r2SCAN+SOC gives the CuSiAsS (11-20) surface [R3m, #160] (slab thickness = 7.5 Å) a VBM depth below vacuum of 5.34 eV.

HSE06 gives a neutral Se-on-Sn antisite (next to 2 S and 2 Se) in a sheet of Sn3Se3S (28-atom cell) (remark: doubtful) a VBM depth below vacuum of 5.32 eV.

HISS predicts that the (11-20) surface of LaOH [R-3m] (6.0 Å film) has a VBM depth below vacuum of 4.71 eV.

HISS predicts that the Li2BrI (010) surface [Cm, #8] (slab thickness = 4.3 Å) has a VBM depth below vacuum of 8.00 eV.

HSE06 predicts that the silver aluminium diselenide (11-20) surface [P3m1, #156] (slab thickness = 3.7 Å) has a VBM depth below vacuum of 6.48 eV.

HSE06 predicts that the (11-20) surface of MgLu2TiO6 [R-3] (8.1 Å film) has a VBM depth below vacuum of 7.09 eV.

r2SCAN+rVV10 predicts that a freestanding sheet of Ge2STe [Pmc21, #26] (1 ML) (remark: doubtful) has a VBM depth below vacuum of 4.57 eV.

HSE06 gives the (100) surface of Cs3H2F [I4/mmm] (6.5 Å film) a VBM depth below vacuum of 3.25 eV.

HLE17 gives the HoNa3Cl6 (010) surface [P21/c, #14] (slab thickness = 7.2 Å) a VBM depth below vacuum of 8.41 eV.

PBEsol predicts that the K2SCl6 (110) surface [C2/m, #12] (slab thickness = 11.1 Å) has a VBM depth below vacuum of 6.35 eV.

HSE06 gives the PdCsTe (010) surface [C2/m, #12] (slab thickness = 6.9 Å) a VBM depth below vacuum of 3.94 eV.

PBEsol predicts that the NbNaK2Se4 (001) surface [I-42m, #121] (slab thickness = 10.9 Å) has a VBM depth below vacuum of 5.32 eV.

HSE06 predicts that the Al4ZnAs4Se (11-20) surface [R3m, #160] (slab thickness = 8.0 Å) has a VBM depth below vacuum of 5.89 eV.

r2SCAN+D3(BJ) predicts that the ZnRbP (11-20) surface [P-6m2, #187] (slab thickness = 6.1 Å) has a VBM depth below vacuum of 3.71 eV.

PBEsol predicts that the CdAg2SiS3Se (010) surface [Cm, #8] (slab thickness = 15.7 Å) has a VBM depth below vacuum of 5.93 eV.

rev-vdW-DF2 predicts that a freestanding sheet of Bi2Sb2S3Se3 [Pmc21, #26] (N = 2 layers) (remark: doubtful) has a VBM depth below vacuum of 5.59 eV.

PBEsol gives the (001) surface of Pb2SO4F2 [C2/c] (12.3 Å film) a VBM depth below vacuum of 5.82 eV.

r²SCAN gives a (100) surface slab of SnPtSe (ca. 9 Å thick, outermost tin exchanged for silicon) a VBM depth below vacuum of 5.09 eV.

HSE06 predicts that a freestanding sheet of Hf3S3Se2Te has a VBM depth below vacuum of 5.50 eV.

PBEsol gives the RaAs2O6 (10-11) surface [P-31m, #162] (slab thickness = 10.4 Å) (remark: doubtful: the cell isn't fully relaxed) a VBM depth below vacuum of 6.68 eV.

r2SCAN+rVV10 predicts that the beryllium dihydride (110) surface [I-42d, #122] (slab thickness = 13.9 Å) has a VBM depth below vacuum of 7.88 eV.

LAK gives a freestanding sheet of BiSF (remark: doubtful) a VBM depth below vacuum of 7.39 eV.

r2SCAN+rVV10 gives a freestanding sheet of MoWS3Se [C2/m, #12] (N = 2 layers) a VBM depth below vacuum of 5.79 eV.

rVV10 gives a freestanding sheet of Zr3HfS8 [P2/m, #10] (N = 2 layers) a VBM depth below vacuum of 6.56 eV.

HSE06 predicts that the HfTlS2Cl (010) surface [P21/m, #11] (slab thickness = 12.8 Å) has a VBM depth below vacuum of 6.14 eV.

r2SCAN+D3(BJ) predicts that a sheet of SbTeBr [P3m1] (2 layers) (remark: doubtful) has a VBM depth below vacuum of 6.46 eV.

HISS gives the (10-10) surface of K2NaBi [P63/mmc] (4.9 Å film) a VBM depth below vacuum of 2.01 eV.

PBEsol+D3(BJ) predicts that the lithium orthoantimonate (110) surface [P2/c, #13] (slab thickness = 7.6 Å) has a VBM depth below vacuum of 4.67 eV.

HSE06 gives the Sn2PbSSe2 (110) surface [I4/mmm, #139] (slab thickness = 5.9 Å) a VBM depth below vacuum of 4.27 eV.

PBEsol predicts that the CdRb2O2 (001) surface [Pbcn, #60] (slab thickness = 9.4 Å) has a VBM depth below vacuum of 3.25 eV.

vdW-DF3-opt2 gives a (100) surface slab of VNa2KO4 (film thickness ~14 Å, plane indexed on the ordered lattice) a VBM depth below vacuum of 6.34 eV.

HSE06 gives the (001) surface of LaIrO4 [P21/c] (3.7 Å film) (remark: doubtful: this k-mesh is coarse for a metal) a VBM depth below vacuum of 5.68 eV.